First-principles data

According to r²SCAN+rVV10, a surface O atom (bonded to Al, and to Si of the adsorbate; 0.1 Å below the adsorbate-free surface's top heavy atom) beside the adsorbed product of the step O-H* + SiH3(NiPr2) → O-SiH3* + HNiPr2 on OH-terminated amorphous Al2O3 (7.2 OH nm⁻²) (coverage 0.90 per nm²) (remark: one small patch, and a learned potential made the glass; the surface is metastable, as it has a lower form; the product may have lower forms) has an interatomic distance between bonded O and Al atoms of 1.73 Å and a surface–adsorbate O–Si bond length of 1.61 Å.